Formula, Symmetry, Functional, Formation energy from the elements [eV atom⁻¹]
PH3S, P-1, r²SCAN+D4, -0.07
CsCuCl3, P21/c, r²SCAN+rVV10, -1.44
Li3Co2P3O11, P1, r²SCAN+U, -2.32
PbBi2Se4, R-3m, HSE06+D3, -0.47
Co5H, P-3m1, r²SCAN, 0.05
TaYbB2, Amm2, r²SCAN, -0.38
Sm3BO3S3, P-1, r²SCAN, -2.87
AgRb2Sb, Cmcm, r²SCAN+rVV10, -0.47
W2LaKO8, P4/nnc, HSE, -2.57
Pd4CsAs2, R-3m, r²SCAN, -0.41
Ba2CoNbO6, Fm-3m, r²SCAN, -2.70
Li2CuSn, F-43m, r²SCAN, -0.33